compound & space group & theory & screening wavenumber [Å⁻¹] \\
\hline
β-Ga$_2$Se$_3$ & Cc & a fit to the RPA's screening (on r2SCAN's bands) & 1.19 \\